Computed values

[RPBE] supported Sn_3 cluster on bare TiN(111), Ti-terminated, lowest form found, unreacted with the surface (remark: the same calculation in r2SCAN+rVV10 missed its lab check; a much lower form may have been missed; the program warned about an electronic state; the slab's magnetism may be an artefact): binding energy per atom relative to isolated adatoms (positive = bound) = 0.11 eV, energy to remove one atom from the cluster as an isolated adatom = 0.07 eV
[PBEsol] cluster of 6 W atoms on Si(111) with each top Si atom bonded to one CH3, lowest form found, unreacted with the surface (remark: the same calculation in r2SCAN+rVV10 missed its lab check; rests on an intact structure that is metastable against reacting with the surface): binding energy per atom relative to isolated adatoms (positive = bound) = 5.21 eV, energy to remove one atom from the cluster as an isolated adatom = 6.96 eV, binding energy relative to separate adsorbed clusters of 4 and 2 atoms (positive if bound) = 8.44 eV, binding energy relative to separate adsorbed clusters of 3 and 3 atoms (positive if bound) = 8.97 eV
[PBEsol] Ir_3 adsorbed on TMS-functionalized α-cristobalite SiO2(101) (2.4 O-TMS and 2.4 OH groups per nm²), lowest form found, unreacted with the surface (remark: the same calculation in r2SCAN+rVV10 missed its lab check; may include a change of the surface itself; an atom lies within the surface; rests on an intact structure that is metastable against reacting with the surface): binding energy per atom relative to isolated adatoms (positive = bound) = 1.79 eV, energy to remove one atom from the cluster as an isolated adatom = 3.93 eV, E_form per atom (vs. bulk metal) = 3.98 eV, mean adsorption energy per atom relative to free atoms (positive = exothermic) = 4.40 eV